We ran GGA-PBEsol on La2Si3N4O3 (P-421m) and found that its cell parameter a is 7.768 Å, its cell length c is 5.101 Å, its ρ_calc is 5.030 g/cm3, its mean NN distance is 1.818 Å and its minimum distance between any two atoms is 1.656 Å. In experiments on La2Si3N4O3 (P-421m), a = 7.89, c = 5.11 Å.
We ran GGA-PBE on ordered Ta₀.₇₅Nb₀.₂₅C (Cmmm) and found that its cell parameter a is 6.336 Å, its unit-cell parameter b is 8.942 Å and its cell length c is 3.167 Å.
We ran GGA-PBEsol on phosphorus substituting for germanium in ordered Si₀.₅Ge₀.₅ (Pmna) (6.25% P-doped, under -3% (001) epitaxial strain) and found that its cell parameter a is 3.813 Å, its unit-cell parameter b is 7.626 Å, its cell length c is 5.673 Å, its mean distance between the dopant and its 4 nearest neighbours is 2.364 Å and its change in average atomic volume is -0.144 %.
We ran GGA-PBE on cubic strontium stannate and found that its cell parameter a is 4.101 Å, its ρ_calc is 6.123 g/cm3, its mean NN distance is 2.220 Å and its mean nearest-neighbour (NN) distance of strontium for a coordination number of 12 is 2.900 Å. Experimentally, SrSnO3 (perovskite, Pnma) has a density of 6.434 g/cm³ (from unit-cell volume).
We ran GGA-PBEsol on aluminum substituting for zinc (site 4 of 4) in Zn₃S₂Se (R3) (substitution level 1/12) and found that its cell parameter a is 6.712 Å, its cell length c is 18.99 Å, its mean distance between the dopant and its 4 nearest neighbours is 2.309 Å and its change in average atomic volume is 1.471 %.
We ran GGA-PBEsol on an antimony substitutional in selenium (P3₁21) (substitution level 1/27) and found that its cell parameter a is 4.033 Å, its cell length c is 5.131 Å, its mean distance between the dopant and its 2 nearest neighbours is 2.657 Å and its change in average atomic volume is -0.193 %.
When LiCr₃O₈ (Pnnm) is calculated with r²SCAN (remark: not the ground state), the cell parameter a is 6.222 Å, the unit-cell parameter b is 8.204 Å and the cell length c is 5.447 Å.
When germanium substituting for silicon (site 1 of 2) in magnesium metasilicate (Imm2) (substitution level 1/6) is calculated with GGA-PBE, the cell parameter a is 2.852 Å, the unit-cell parameter b is 10.72 Å, the cell length c is 5.917 Å, the mean distance between the dopant and its 6 nearest neighbours is 1.900 Å and the change in average atomic volume is 2.325 %.
We ran GGA-PBEsol on GaAl₂N₃ (Cm) and found that its cell parameter a is 11.48 Å, its unit-cell parameter b is 3.136 Å, its cell length c is 7.419 Å, its ρ_calc is 4.261 g/cm3, its mean NN distance is 1.899 Å and its cell angle beta (conventional cell) is 104.8 deg.
We ran r²SCAN+D3(BJ) on selenium substituting for tellurium (next to 3 Sb) in InSbSTe₂ (R3m) (substitution level 1/14) and found that its cell parameter a is 4.133 Å, its cell length c is 29.19 Å, its mean distance between the dopant and its 3 nearest neighbours is 2.789 Å and its change in average atomic volume is -0.279 %.
We ran GGA-PBE on HfNi₂Si₂ (I4/mmm) and found that its cell parameter a is 3.755 Å, its cell length c is 9.694 Å, its ρ_calc is 8.552 g/cm3, its mean NN distance is 2.393 Å and its minimum distance between any two atoms is 2.267 Å.
We ran GGA-PBEsol on nitrogen substituting for oxygen in α-quartz silica (P3₁21) (with 5.56% nitrogen) and found that its cell parameter a is 4.965 Å, its cell length c is 5.443 Å, its mean distance between the dopant and its 2 nearest neighbours is 1.704 Å and its change in average atomic volume is 0.864 %.